With HSE06 ΔSCF on r2SCAN+rVV10 geometries, we obtain for a Cl atom (in Cl5Si2; bonded to Si; one of 2 alike) of reacted Si2Cl6 (split into Cl5Si2 (on Al and O) and Cl (on Al)) on clean α-Al2O3(0001) (θ = 0.73 nm⁻²) (remark: not checked against measurements; other products may be lower) a core-level Cl 2p3/2 binding-energy shift (relative to Cl bonded to Si in gaseous Si2Cl6) of -1.98 eV.

Calculations on CH3CH(CH3)NCH2 on Ni/Si-terminated NiSi(111) with detailed balance with unit sticking on r2SCAN+rVV10//rev-vdW-DF2 (remark: the same calculation in rev-vdW-DF2 missed its lab check on binding energies) yield a log10 of the desorption rate constant in s⁻¹ (200 °C) of -10.6, a log10 of the desorption rate constant in s⁻¹ (300 °C) of -5.5 and a log10 of the desorption rate constant in s⁻¹ (400 °C) of -2.0.

Calculations on a Zn substitutional on Si in N2OSi2 (Cmc21) (charge +1, spin 3/2, about C1 symmetry, nucleus: N with 2 Si at 1.74 to 1.75 Å and 1 Zn at 1.97 Å, with the most spin, mean of 2 alike) with hybrid DFT (HSE06) (remark: not fully relaxed) yield an isotropic ¹⁴N hyperfine coupling a of 10.4 MHz, an axial ¹⁴N hyperfine coupling b (A∥ = a + 2b) of 12.5 MHz, a quadrupole coupling eQVzz/h of ¹⁴N of 4.83 MHz, a field-gradient asymmetry η of 0.34, a net spin on the atom (in its Voronoi cell) of 0.829 electrons and a net s spin on the atom (in its PAW sphere) of 0.021 electrons.

Calculations on a substrate-free Hf0.5Zr0.5O2 film 6 cation layers thick, cut parallel to the (100) plane of the antipolar Pbca crystal (bare 2×1 slab, Hf and Zr on alternating cation planes, indices based on a 10.0 × 5.2 × 5.1 Å unit cell) with r2SCAN on r2SCAN+rVV10 geometries (remark: not checked against measurements) yield a surface energy (mean of both faces) of 1.82 J/m2, an energy relative to the bulk monoclinic (P21/c) phase of 542.4 meV per cation, an energy of the crystal that it was cut from relative to the bulk monoclinic (P21/c) phase of 40.9 meV per cation and a magnitude of the difference between its faces' vacuum levels of 0.00 eV.